Calculated properties

Calculations on Nb10Ga6C [P-31m] with r²SCAN yield a compression modulus of 181 GPa.
Calculations on NaNiF3 [Cmcm] with r2SCAN+U yield a compression modulus of 77 GPa.